Al3PAs2 [Imm2], at 4 GPa by r2SCAN (remark: without LO-TO splitting) => ω_max(Γ) 449 cm⁻¹
Co3Si [Pm-3m], +0.75% biaxial strain in the (111) plane by r2SCAN (remark: without LO-TO splitting) => ω_max(Γ) 319 cm⁻¹
ordered K0.5Na0.5LiS [#99] by PBEsol (remark: without LO-TO splitting) => ω_max(Γ) 427 cm⁻¹
RuN2 [#58], pressure: 3 GPa by PET-OMAD-S (machine-learned potential) (remark: without LO-TO splitting) => ω_max(Γ) 999 cm⁻¹
Al2Se5 [#87] by PBEsol (remark: without LO-TO splitting) => ω_max(Γ) 399 cm⁻¹
HfIrCu [#63], -0.75% biaxial strain parallel to (010) by PET-MAD-S 1.6 (machine-learned potential) (remark: without LO-TO splitting) => ω_max(Γ) 242 cm⁻¹
Sc3Ru3Ge2Si [#189] by PBEsol (remark: without LO-TO splitting) => ω_max(Γ) 409 cm⁻¹
HfNb2Au [#123] by PBEsol (remark: without LO-TO splitting) => ω_max(Γ) 175 cm⁻¹
ScAlTa2O8 [#65] by PBEsol (remark: without LO-TO splitting) => ω_max(Γ) 824 cm⁻¹
Ga4AlNSb4 [R3m] by r2SCAN (remark: without LO-TO splitting) => ω_max(Γ) 594 cm⁻¹
ordered CsAgCdTe1.5Se0.5 [#5] by PBEsol (remark: without LO-TO splitting) => ω_max(Γ) 158 cm⁻¹
GaSi5 [#164] by PET-MAD-S 1.6 (machine-learned potential) (remark: doubtful: it relaxed to a cell whose proportions differ from the given one's by over 8%; without LO-TO splitting) => ω_max(Γ) 314 cm⁻¹